the aqueous cleavage of the Si-Si bond of Si(OH)3-SiH3 (a cluster model of silicon) by HF with acetic acid (3 further explicit waters, etchant at 1 mol/L, its parts already together, associative path) was studied in ωB97M-V/C-PCM//B3LYP-D4 (remark: this method missed its lab check; the change with temperature is unreliable), where its log10 of the Eyring rate per bond in s⁻¹ (80 °C, 1 mol/L of preassociated etchant) equals -0.2.
the wet-etch step in which aqueous F⁻ breaks the Si-O bond of the SiO2 cluster model SiF3-OSi(OSiH3)3 (3 additional explicit H₂O, etchant at 1 mol L⁻¹, associative reaction path) was studied in LC-ωPBE-D3(BJ)/SMD//B3LYP-D4 (remark: this method missed its lab check; the change with temperature is unreliable), where its log10 of the Eyring rate per bond in s⁻¹ (80 °C, 1 mol/L of etchant) equals 5.0.
the wet-etch reaction in which aqueous OH⁻ breaks the Ge-Ge bond of germanium modeled as a GeF3-GeH3 cluster (3 additional explicit H₂O, etchant at 1 mol L⁻¹, associative reaction path) was studied in r2SCAN-D4/SMD//B3LYP-D4 (remark: this method missed its lab check; the change with temperature is unreliable; ωB97M-V's barriers for Ge and SiGe are far above those from measured etch rates), where its log10 of the Eyring rate per bond in s⁻¹ (80 °C, 1 mol/L of etchant) equals -5.8.
the aqueous cleavage of the Si-N bond of SiH3-NHSiH3 (a cluster model of hydrogen-rich nitride or polysilazane) by water (helped by H3PO4) (3 further explicit waters, etchant at 1 mol/L, associative path) was studied in ωB97M-V/C-PCM//B3LYP-D4 (remark: this method missed its lab check; the change with temperature is unreliable; ωB97M-V's Si-N barriers are far below those from measured etch rates), where its log10 of the Eyring rate per bond in s⁻¹ (80 °C, 1 mol/L of etchant) equals 3.1 and its log10 of the Eyring rate per bond in s⁻¹ (160 °C, 1 mol/L of etchant) equals 3.2.
Within r2SCAN-D4/SMD//B3LYP-D4, the aqueous cleavage of the Hf-O bond of Hf(OH)3-OTi(OH)3 (a cluster model of doped or mixed HfO2) by F⁻ (3 additional explicit water molecules, 1 M etchant, pathway in which the metal first binds the incoming group) (remark: this method missed its lab check; the change with temperature is unreliable; the metal has fewer neighbors than in many solids, so may react far more easily than its film; the metal may hold too few waters; ωB97M-V's barriers on metals are below measured ones; forms with a further bridge, which can be much lower, were left out) is found to have a log10 of the Eyring rate per bond in s⁻¹ (80 °C, 1 mol/L of etchant) of 4.5.
the aqueous oxidation of the Si-Si bond of Si(OH)-Si across the dimer of a nine-atom cage cut from Si(100) and capped with H (a cluster model of silicon) by HO2⁻ (1 M etchant, +3 explicit H2O, multi-step oxidation) was studied in ωB97M-V/C-PCM//B3LYP-D4 (remark: this method missed its lab check; the change with temperature is unreliable), where its log10 of the Eyring rate per bond in s⁻¹ (80 °C, 1 mol/L of etchant) equals 7.6.
the wet-etch reaction in which aqueous OH⁻ breaks the Ge-Ge bond of germanium modeled as a Ge(GeH3)2(OH)-GeH3 cluster (3 additional explicit H₂O, etchant at 1 mol L⁻¹, associative reaction path) was studied in PBE0-D3(BJ)/SMD//B3LYP-D4 (remark: this method missed its lab check; the change with temperature is unreliable; ωB97M-V's barriers for Ge and SiGe are far above those from measured etch rates), where its log10 of the Eyring rate per bond in s⁻¹ (80 °C, 1 mol/L of etchant) equals -1.0.
Within ωB97M-V/C-PCM//B3LYP-D4, the aqueous-phase reaction of NH2O⁻ with Si(OH)3-SiH3 (Si cluster model) that breaks the Si-Si bond (3 additional explicit H₂O, etchant at 1 mol L⁻¹, associative reaction path) (remark: this method missed its lab check; the change with temperature is unreliable; B3LYP-D4 and ωB97M-V disagree, so the saddle may be misplaced) is found to have a log10 of the Eyring rate per bond in s⁻¹ (80 °C, 1 mol/L of etchant) of 6.4.
Within r2SCAN-D4/SMD//B3LYP-D4, the aqueous cleavage of the Si-O bond of Si(OH)3-OPO(OH)2 (a cluster model of phosphosilicate glass) by F⁻ (3 further explicit waters, etchant at 1 mol/L, associative path) (remark: this method missed its lab check; the change with temperature is unreliable) is found to have a log10 of the Eyring rate per bond in s⁻¹ (80 °C, 1 mol/L of etchant) of 8.3.
aqueous-phase scission of the tantalum–oxygen bond in TaO(OH)2-OTaO(OH)2 (a molecular model for Ta2O5) by the H2PO4⁻ ion (3 additional explicit water molecules, 1 M etchant, pathway in which the metal first binds the incoming group) was studied in r2SCAN-D4/SMD//B3LYP-D4 (remark: this method missed its lab check; the change with temperature is unreliable; rough, as its top isn't a saddle; the metal has fewer neighbors than in many solids, so may react far more easily than its film; the metal may hold too few waters; ωB97M-V's barriers on metals are below measured ones; forms with a further bridge, which can be much lower, were left out), where its log10 of the Eyring rate per bond in s⁻¹ (80 °C, 1 mol/L of etchant) equals 5.3 and its log10 of the Eyring rate per bond in s⁻¹ (160 °C, 1 mol/L of etchant) equals 6.5.
the aqueous oxidation of the Si-Si bond of Si(OH)-Si under the dimer of a nine-atom cage cut from Si(100) and capped with H (a cluster model of silicon) by peracetic acid (1 M etchant, +3 explicit H2O, multi-step oxidation) was studied in r2SCAN-D4/SMD//B3LYP-D4 (remark: this method missed its lab check; the change with temperature is unreliable), where its log10 of the Eyring rate per bond in s⁻¹ (80 °C, 1 mol/L of etchant) equals 2.2.
the aqueous cleavage of the Al-O bond of Al(OH)2(H2O)-OSi(OH)3 (a cluster model of a silicate of Al) by HF2⁻ with NH4⁺ (with 3 extra waters treated explicitly, 1 mol L⁻¹ preassembled etchant, metal first coordinates the incoming group) was studied in r2SCAN-D4/SMD//B3LYP-D4 (remark: this method missed its lab check; the change with temperature is unreliable; the metal has fewer neighbors than in many solids, so may react far more easily than its film; the metal may hold too few waters; ωB97M-V's barriers on metals are below measured ones; forms with a further bridge, which can be much lower, were left out), where its log10 of the Eyring rate per bond in s⁻¹ (80 °C, 1 mol/L of preassociated etchant) equals 5.8.
the aqueous cleavage of the Si-C bond of Si(OH)3-CH2OH (a cluster model of a low-k film, as made or after a plasma) by water (3 further explicit waters, in pure water, associative path) was studied in LC-ωPBE-D3(BJ)/SMD//B3LYP-D4 (remark: this method missed its lab check; the change with temperature is unreliable), where its log10 of the Eyring rate per bond in s⁻¹ (80 °C, in pure water) equals -15.6 and its log10 of the Eyring rate per bond in s⁻¹ (160 °C, in pure water) equals -12.0.
Within r2SCAN-D4/SMD//B3LYP-D4, the aqueous cleavage of the Si-N bond of Si(OH)3-NHSiH3 (a cluster model of silicon nitride) by water (helped by F⁻) (3 further explicit waters, etchant at 1 mol/L, direct path with no adduct) (remark: this method missed its lab check; the change with temperature is unreliable; ωB97M-V's Si-N barriers are far below those from measured etch rates) is found to have a log10 of the Eyring rate per bond in s⁻¹ (80 °C, 1 mol/L of etchant) of 1.4.
Within LC-ωPBE-D3(BJ)/SMD//B3LYP-D4, the SiH3-SnH3 + HO2⁻ reaction in aqueous solution (Si–Sn bond oxidation, SiGeSn cluster model) (1 M etchant, +3 explicit H2O, multi-step oxidation) (remark: this method missed its lab check; the change with temperature is unreliable) is found to have a log10 of the Eyring rate per bond in s⁻¹ (80 °C, 1 mol/L of etchant) of 1.8.
Within LC-ωPBE-D3(BJ)/SMD//B3LYP-D4, the aqueous cleavage of the Ga-O bond of Ga(OH)2(H2O)-OZn(OH)(H2O)2 (a cluster model of an oxide of In, Ga, Zn or Sn, such as IGZO or ITO) by HF with H3O⁺ (with 3 extra waters treated explicitly, 1 mol L⁻¹ preassembled etchant, metal first coordinates the incoming group) (remark: this method missed its lab check; the change with temperature is unreliable; the metal has fewer neighbors than in many solids, so may react far more easily than its film; the metal may hold too few waters; ωB97M-V's barriers on metals are below measured ones; forms with a further bridge, which can be much lower, were left out) is found to have a log10 of the Eyring rate per bond in s⁻¹ (80 °C, 1 mol/L of preassociated etchant) of 3.5.